At the r2SCAN+rVV10 level, surface-hydroxylated bixbyite Y₂O₃(111) (3.1 × 10¹⁴ bridging OH/cm²) after HCl uptake of 1.0 × 10¹⁴ cm⁻² (cell area 1.94 nm²) (remark: a rebuilt layer, which a real surface needn't reach) shows a mean Bader charge (added H bonded to 1 O) of 0.56 e and a mean H-O bond length (added H bonded to 1 O) of 0.962 Å.